* RuS₂ in Pnnm, no. 58: DFT-r2SCAN average net Bader charge per Ru atom 0.68 e, average net Bader charge per S atom -0.34 e
* V₄Rh₃Ir in Pmc2₁, no. 26: DFT-r2SCAN average net Bader charge per V atom 1.10 e, average net Bader charge per Rh atom -0.99 e, average net Bader charge per Ir atom -1.42 e